Q: What does PBEsol give for InGeTe2 (space group #166) (+3% (0001) biaxial strain)?
A: The wavenumber of the lowest-lying optical phonon at the Brillouin zone centre (negative if imaginary) is 49.56 cm-1, the basal-plane ρ_e-ph at 300 K is 43.67 μΩ·cm, the ρ_c (phonon-limited, 300 K) is 35.93 μΩ·cm, the λ_ep is 0.928 and the conduction-electron mean free path at 300 K is 3.953 nm.

Task: estimate the PBEsol result for YBi3O4Se2 (space group #38) (ε_biax = +1% in the (001) plane, all other strains zero).
Answer: wavenumber of the lowest-lying optical phonon at the Brillouin zone centre (negative if imaginary) 50.16 cm-1, average ε_∞ 10.65 and zero-frequency electronic refractive index (directional average) 3.263

Task: estimate the PBEsol result for rhombohedral aluminum carbide.
Answer: wavenumber of the lowest-lying optical phonon at the Brillouin zone centre (negative if imaginary) 167.8 cm-1, directionally averaged lattice thermal conductivity κ_L at 300 K 25.47 W m⁻¹ K⁻¹, phonon thermal conductivity κ_ph in the plane normal to c at 300 K 26.28 W m⁻¹ K⁻¹, lattice thermal conductivity parallel to c (300 K) 23.86 W m⁻¹ K⁻¹ and mean κ_lat of the monoisotopic crystal at T = 300 K 25.52 W m⁻¹ K⁻¹

Task: estimate the r²SCAN result for cubic perovskite CsYbCl3 (under uniaxial strain of +2.4% in the [110] direction, other dimensions fixed).
Answer: wavenumber of the lowest-lying optical phonon at the Brillouin zone centre (negative if imaginary) 37.00 cm-1

Q: What does PBEsol give for Zr2Ta2Au (space group #139)?
A: The wavenumber of the lowest-lying optical phonon at the Brillouin zone centre (negative if imaginary) is 74.18 cm-1, the basal-plane ρ_e-ph at 300 K is 34.28 μΩ·cm, the ρ_c (phonon-limited, 300 K) is 46.42 μΩ·cm, the λ_ep is 0.671 and the conduction-electron mean free path at 300 K is 3.225 nm.

Task: estimate the rVV10 result for Bi2Sb2S3Te3 (space group #166).
Answer: wavenumber of the lowest-lying optical phonon at the Brillouin zone centre (negative if imaginary) 17.96 cm-1

Q: What does Stillinger-Weber (force field) give for CdHg4S5 (space group #82)?
A: The wavenumber of the lowest-lying optical phonon at the Brillouin zone centre (negative if imaginary) is 75.38 cm-1.

Q: What does PBEsol give for Nb5Al3 (space group #65)?
A: The wavenumber of the lowest-lying optical phonon at the Brillouin zone centre (negative if imaginary) is 147.7 cm-1.

Task: estimate the r²SCAN result for MoTiAl2 (space group #123) (remark: doubtful: differences from other cells or methods may come from unequal k-meshes, smearings or other settings).
Answer: wavenumber of the lowest-lying optical phonon at the Brillouin zone centre (negative if imaginary) 220.4 cm-1

Task: estimate the HSE12 result for Ba2TaO4 (space group #139) (under an applied pressure of 2 GPa).
Answer: wavenumber of the lowest-lying optical phonon at the Brillouin zone centre (negative if imaginary) 89.00 cm-1

Q: What does r²SCAN give for anti-ReO3 copper nitride (+0.8% (110) biaxial strain)?
A: The wavenumber of the lowest-lying optical phonon at the Brillouin zone centre (negative if imaginary) is 90.49 cm-1.

Task: estimate the PBEsol result for HfSi3C4 (space group #115).
Answer: wavenumber of the lowest-lying optical phonon at the Brillouin zone centre (negative if imaginary) 118.3 cm-1

Task: estimate the BEEF-vdW result for TlBiSe2 (thallium bismuth selenide) (space group #160).
Answer: wavenumber of the lowest-lying optical phonon at the Brillouin zone centre (negative if imaginary) 36.61 cm-1

Task: estimate the HSE06 result for Na3MnH6 (space group #148) (ε_biax = -3.6% in the (11-20) plane, all other strains zero).
Answer: wavenumber of the lowest-lying optical phonon at the Brillouin zone centre (negative if imaginary) 36.37 cm-1

Task: estimate the PBEsol result for Sr2Ga2O5 (space group #12).
Answer: wavenumber of the lowest-lying optical phonon at the Brillouin zone centre (negative if imaginary) 107.8 cm-1, directionally averaged lattice thermal conductivity κ_L at 300 K 3.693 W m⁻¹ K⁻¹ and mean κ_lat of the monoisotopic crystal at T = 300 K 3.699 W m⁻¹ K⁻¹

Q: What does PET-OMat-S (machine-learned potential) give for Y2In (space group #194) (uniaxial [1-100] strain of +2.4%)?
A: The wavenumber of the lowest-lying optical phonon at the Brillouin zone centre (negative if imaginary) is 62.36 cm-1.

Task: estimate the PET-OMat-S (machine-learned potential) result for PbSn4S5 (space group #166).
Answer: wavenumber of the lowest-lying optical phonon at the Brillouin zone centre (negative if imaginary) -38.25 cm-1

Q: What does PET-OMat-S (machine-learned potential) give for CuGeP2 (space group I-42d) (+2% biaxial strain in the (001) plane, other dimensions held)?
A: The wavenumber of the lowest-lying optical phonon at the Brillouin zone centre (negative if imaginary) is 100.3 cm-1.

Task: estimate the r²SCAN result for L12 Mn3Ge (space group #221) (ε_biax = +2% in the (001) plane, all other strains zero).
Answer: wavenumber of the lowest-lying optical phonon at the Brillouin zone centre (negative if imaginary) 169.0 cm-1

Q: What does r²SCAN give for RbNaZnS2 (space group #15)?
A: The wavenumber of the lowest-lying optical phonon at the Brillouin zone centre (negative if imaginary) is 39.66 cm-1, the average ε_∞ is 3.714 and the zero-frequency electronic refractive index (directional average) is 1.927.

Task: estimate the r²SCAN result for Rb2AuCuSe2 (space group #12) (uniaxial [001] strain of -1%).
Answer: wavenumber of the lowest-lying optical phonon at the Brillouin zone centre (negative if imaginary) 26.33 cm-1, average ε_∞ 4.480 and zero-frequency electronic refractive index (directional average) 2.117

Task: estimate the AM05 result for hexagonal close-packed titanium (uniaxial [11-20] strain of -0.5%).
Answer: wavenumber of the lowest-lying optical phonon at the Brillouin zone centre (negative if imaginary) 126.9 cm-1

Q: What does r²SCAN give for WMo2 (space group #2) (-3% (010) biaxial strain)?
A: The wavenumber of the lowest-lying optical phonon at the Brillouin zone centre (negative if imaginary) is 127.5 cm-1.

Task: estimate the PBEsol result for Ti2TaRh3 (space group #123).
Answer: wavenumber of the lowest-lying optical phonon at the Brillouin zone centre (negative if imaginary) 73.62 cm-1

Q: What does PET-OMat-S (machine-learned potential) give for VW2 (space group #12)?
A: The wavenumber of the lowest-lying optical phonon at the Brillouin zone centre (negative if imaginary) is 145.6 cm-1.

Q: What does r²SCAN give for Ga4BP4Sb (space group #160) (under an applied pressure of 9 GPa)?
A: The wavenumber of the lowest-lying optical phonon at the Brillouin zone centre (negative if imaginary) is 38.58 cm-1.

Q: What does rVV10 give for PtSSe (space group #12) (ε_biax = +2.4% in the (100) plane, all other strains zero)?
A: The wavenumber of the lowest-lying optical phonon at the Brillouin zone centre (negative if imaginary) is 90.73 cm-1.

Task: estimate the HSE06 result for Ti2TaMo3 (space group #65) (uniaxial [100] strain of -1%).
Answer: wavenumber of the lowest-lying optical phonon at the Brillouin zone centre (negative if imaginary) 108.2 cm-1

Task: estimate the r²SCAN result for CaRh2AlSi (space group #107) (under an applied pressure of 5 GPa).
Answer: wavenumber of the lowest-lying optical phonon at the Brillouin zone centre (negative if imaginary) 174.4 cm-1

Q: What does r²SCAN give for ScGa4N5 (space group #119)?
A: The wavenumber of the lowest-lying optical phonon at the Brillouin zone centre (negative if imaginary) is 117.4 cm-1, the directionally averaged lattice thermal conductivity κ_L at 300 K is 73.46 W m⁻¹ K⁻¹, the phonon thermal conductivity κ_ph in the plane normal to c at 300 K is 90.50 W m⁻¹ K⁻¹ and the mean κ_lat of the monoisotopic crystal at T = 300 K is 80.60 W m⁻¹ K⁻¹.

Q: What does r²SCAN give for PdPt5 (space group C2/m)?
A: The wavenumber of the lowest-lying optical phonon at the Brillouin zone centre (negative if imaginary) is 63.39 cm-1.

Task: estimate the PET-OMAD-S (machine-learned potential) result for NbTaAl2 (space group #65).
Answer: wavenumber of the lowest-lying optical phonon at the Brillouin zone centre (negative if imaginary) 78.70 cm-1